With r2SCAN, we obtain for La$_2$Pd$_4$InGa in P$\bar{3}$m1 a n(Ga 4p) per atom summed over filled states of 2.1 and a Ga 4p-band center vs. E$_F$ (occupied states) of -2.65 eV.
Calculations on C17H14BFN2O2 in P21 with r²SCAN+rVV10 yield a n(O 2p) per atom summed over filled states of 4.5, a band center ε_2p − E$_{VBM}$ of occupied O states of -5.17 eV, a n(N 2p) per atom summed over filled states of 3.5, a band center ε_2p − E$_{VBM}$ of occupied N states of -6.50 eV, a n(F 2p) per atom summed over filled states of 5.5 and a band center ε_2p − E$_{VBM}$ of occupied F states of -5.05 eV.
With r²SCAN+rVV10, we obtain for ordered Y$_2$Se$_{0.5}$S$_{2.5}$ in Immm a n(Y 4d) per atom summed over filled states of 1.7, a n(Se 4p) per atom summed over filled states of 4.7, a band center ε_4p − E$_{VBM}$ of occupied Se states of -2.59 eV, a n(S 3p) per atom summed over filled states of 4.8 and a band center ε_3p − E$_{VBM}$ of occupied S states of -1.83 eV.
Calculations on Hf$_3$CPN in P$\bar{3}$m1 with r2SCAN yield a n(Hf 5d) per atom summed over filled states of 2.7, a Hf 5d-band center vs. E$_F$ (occupied states) of -3.89 eV, a n(C 2p) per atom summed over filled states of 3.3, a C 2p-band center vs. E$_F$ (occupied states) of -3.42 eV, a n(P 3p) per atom summed over filled states of 3.8 and a P 3p-band center vs. E$_F$ (occupied states) of -3.74 eV.
With r²SCAN+rVV10, we obtain for Ba$_2$PtBi$_5$ in I4mm a n(Bi 6p) per atom summed over filled states of 3.6 and a Bi 6p-band center vs. E$_F$ (occupied states) of -2.40 eV.
With r2SCAN, we obtain for ordered Sr$_{0.5}$Ca$_{0.5}$Zn in R3m a n(Zn 3d) per atom summed over filled states of 10 and a Zn 3d-band center vs. E$_F$ (occupied states) of -7.38 eV.
With r2SCAN, we obtain for SrRu2O8 in C2/c a n(Ru 4d) per atom summed over filled states of 5.2, a Ru 4d-band center vs. E$_F$ (occupied states) of -7.02 eV, a n(O 2p) per atom summed over filled states of 4.7 and an O 2p-band center vs. E$_F$ (occupied states) of -4.31 eV.
Calculations on Ni2UO2(PO4)2 in C2/m with r²SCAN+U yield a n(P 3p) per atom summed over filled states of 1.0, a band center ε_3p − E$_{VBM}$ of occupied P states of -5.34 eV, a n(O 2p) per atom summed over filled states of 4.9 and a band center ε_2p − E$_{VBM}$ of occupied O states of -3.08 eV.
With r2SCAN, we obtain for HfZr$_2$Ge$_2$ in P4/mbm a n(Hf 5d) per atom summed over filled states of 3.0, a Hf 5d-band center vs. E$_F$ (occupied states) of -1.55 eV, a n(Zr 4d) per atom summed over filled states of 3.1, a Zr 4d-band center vs. E$_F$ (occupied states) of -1.91 eV, a n(Ge 4s) per atom summed over filled states of 1.3 and a Ge 4s-band center vs. E$_F$ (occupied states) of -9.07 eV.
Calculations on Y$_4$InSe$_3$ in Cmmm with r²SCAN+rVV10 yield a n(In 5s) per atom summed over filled states of 1.2, an In 5s-band center vs. E$_F$ (occupied states) of -5.68 eV, a n(In 5p) per atom summed over filled states of 2.5, an In 5p-band center vs. E$_F$ (occupied states) of -1.41 eV, a n(Y 4d) per atom summed over filled states of 2.1 and a n(Se 4p) per atom summed over filled states of 4.6.
Calculations on Cs5HgBi2 in C2/c with r²SCAN+rVV10 yield a n(Bi 6p) per atom summed over filled states of 4.6 and a band center ε_6p − E$_{VBM}$ of occupied Bi states of -1.32 eV.
With r²SCAN+U, we obtain for FrFe(SeO$_4$)$_2$ in R$\bar{3}$ a n(Fe 3d) per atom summed over filled states of 5.6, a band center ε_3d − E$_{VBM}$ of occupied Fe states of -5.53 eV, a n(Se 4p) per atom summed over filled states of 1.4, a band center ε_4p − E$_{VBM}$ of occupied Se states of -5.21 eV, a n(O 2p) per atom summed over filled states of 4.9 and a band center ε_2p − E$_{VBM}$ of occupied O states of -2.14 eV.
Calculations on Tl2CeNpO6 in Fm-3m with r²SCAN+U yield a n(Ce 4f) per atom summed over filled states of 0.9, a band center ε_4f − E$_{VBM}$ of occupied Ce states of -1.79 eV, a n(Np 6d) per atom summed over filled states of 1.7, a band center ε_6d − E$_{VBM}$ of occupied Np states of -3.82 eV, a n(Np 5f) per atom summed over filled states of 3.5 and a band center ε_5f − E$_{VBM}$ of occupied Np states of -1.81 eV.
Calculations on BaAg$_2$F$_6$ in C2/c with r2SCAN yield a n(Ag 4d) per atom summed over filled states of 9.3, a band center ε_4d − E$_{VBM}$ of occupied Ag states of -2.39 eV, a n(Ba 5p) per atom summed over filled states of 5.9, a band center ε_5p − E$_{VBM}$ of occupied Ba states of -9.91 eV, a n(F 2p) per atom summed over filled states of 5.7 and a band center ε_2p − E$_{VBM}$ of occupied F states of -2.80 eV.
Calculations on LiUO2(AsO4)·4H2O in P4/n with r²SCAN+rVV10 yield a n(U 6d) per atom summed over filled states of 1.7, a band center ε_6d − E$_{VBM}$ of occupied U states of -2.89 eV, a n(U 5f) per atom summed over filled states of 2.6, a band center ε_5f − E$_{VBM}$ of occupied U states of -1.28 eV, a n(H 1s) per atom summed over filled states of 0.4 and a band center ε_1s − E$_{VBM}$ of occupied H states of -6.17 eV.
Calculations on TmCrB4 in Pbam with r2SCAN yield a n(Tm 5d) per atom summed over filled states of 2.1, a Tm 5d-band center vs. E$_F$ (occupied states) of -4.21 eV, a n(Cr 3d) per atom summed over filled states of 5.0, a Cr 3d-band center vs. E$_F$ (occupied states) of -2.66 eV, a n(B 2p) per atom summed over filled states of 2.5 and a B 2p-band center vs. E$_F$ (occupied states) of -4.55 eV.